DFT results

* LaEuGe2O7 (C2, #5): r²SCAN 5d orbital population per La atom (occupied states) 1.1, centroid of the occupied La 5d PDOS (E_VBM = 0) -2.64 eV, 4f orbital population per La atom (occupied states) 0.2, centroid of the occupied La 4f PDOS (E_VBM = 0) -1.69 eV, 5d orbital population per Eu atom (occupied states) 1.1, centroid of the occupied Eu 5d PDOS (E_VBM = 0) -2.63 eV
* La3Pt4In7 (C2/m, #12): r²SCAN 5d orbital population per La atom (occupied states) 2.1, band center ε_5d − EF of occupied La states -2.57 eV, 4f orbital population per La atom (occupied states) 0.2, band center ε_4f − EF of occupied La states -1.84 eV, 5d orbital population per Pt atom (occupied states) 9.0, band center ε_5d − EF of occupied Pt states -3.31 eV
* Ti4Nb3 (I4/mmm, #139): r²SCAN 3d orbital population per Ti atom (occupied states) 2.8, band center ε_3d − EF of occupied Ti states -1.11 eV, 4d orbital population per Nb atom (occupied states) 4.5, band center ε_4d − EF of occupied Nb states -1.60 eV
* La4SnAsTe2 (P2/m, #10): r²SCAN+rVV10 5d orbital population per La atom (occupied states) 2.0, 4f orbital population per La atom (occupied states) 0.2, band center ε_4f − EF of occupied La states -1.97 eV, 5s orbital population per Sn atom (occupied states) 1.3, band center ε_5s − EF of occupied Sn states -6.86 eV, 5p orbital population per Sn atom (occupied states) 3.0
* Na2PtO3 (Fddd, #70): r²SCAN 5d orbital population per Pt atom (occupied states) 7.7, centroid of the occupied Pt 5d PDOS (E_VBM = 0) -3.60 eV, 2p orbital population per O atom (occupied states) 5.0, centroid of the occupied O 2p PDOS (E_VBM = 0) -3.28 eV
* CePt2AlSi (P4/nmm): r²SCAN 3p orbital population per Al atom (occupied states) 2.1, band center ε_3p − EF of occupied Al states -3.19 eV, 3p orbital population per Si atom (occupied states) 2.8, band center ε_3p − EF of occupied Si states -4.06 eV
* C7H10ClN3O3S (P-1): r²SCAN+rVV10 2p orbital population per N atom (occupied states) 4.2, centroid of the occupied N 2p PDOS (E_VBM = 0) -5.25 eV, 3p orbital population per S atom (occupied states) 1.5, centroid of the occupied S 3p PDOS (E_VBM = 0) -6.92 eV, 3p orbital population per Cl atom (occupied states) 5.1, centroid of the occupied Cl 3p PDOS (E_VBM = 0) -2.99 eV
* HgIn (R-3m, #166): r²SCAN 5d orbital population per Hg atom (occupied states) 9.9, band center ε_5d − EF of occupied Hg states -7.57 eV, 5s orbital population per In atom (occupied states) 1.6, band center ε_5s − EF of occupied In states -4.82 eV, 5p orbital population per In atom (occupied states) 2.1, band center ε_5p − EF of occupied In states -3.37 eV